| crystal | space group | method | Debye temperature from elastic constants [K] |
|---|---|---|---|
| Ba2Br2FH | P-4m2, tetragonal | vdW-DF2 | 210.9 |
| In$_4$Ga$_2$P$_3$Bi$_3$ | No. 25 | DFT (PBEsol) | 188.5 |
| ZrNbCN | No. 123 | DFT (PBEsol) | 723.7 |
| Ba$_2$Sb$_2$O$_5$ | No. 14 | DFT (PBEsol) | 269.9 |